Within GGA-PBEsol, rock salt scandium monobismuthide (Fm-3m, No. 225) is found to have a lattice constant a of 5.937 Å, a density of 8.062 g/cm³, a mean distance to the nearest neighbour of 2.968 Å and a shortest distance between two atoms of 2.968 Å. In experiments on it, a = 5.954 Å (NaCl type, X-ray diffraction).

Within GGA-PBE, Mg2SSe (R-3m, No. 166) is found to have a lattice constant a of 3.793 Å and a lattice constant c of 18.59 Å.